At the DFT (PBE) level, antifluorite Rb2Se (space group Fm-3m) (-1.2% biaxial strain in the (001) plane) shows an average electron effective mass of 0.32 m0.
At the MS2 level, GaP (gallium phosphide) (at a pressure of 8 GPa) shows an average electron effective mass of 0.32 m0. In experiments on GaP (F-43m), the electron mass is 0.25 m_e (n-type, cyclotron mass, B along [100], pulsed-field cyclotron resonance).
According to r2SCAN meta-GGA, AlN (aluminum nitride) has an average electron effective mass of 0.31 m0.
At the DFT (PBE) level, tetragonal PbTiO3 (space group P4mm) (remark: doubtful) shows an average electron effective mass of 0.82 m0.
At the DFT (PBEsol) level, rhombohedral sodium azide (ε = +3% along [0001], all other strain components zero) shows an average electron effective mass of 1.48 m0.
At the r2SCAN+rVV10 level, K2HF (space group No. 123) (remark: doubtful) shows an average electron effective mass of 0.75 m0.
According to DFT (PBE), alpha-NaFeO2-type sodium indate (constrained to the CuInO2 lattice) has an average electron effective mass of 0.25 m0.
At the DFT (PBEsol) level, zincblende boron phosphide (space group No. 216) shows an average electron effective mass of 0.32 m0. Experiment gives it an electron mass of 0.67 m_e (zincblende, 300 K).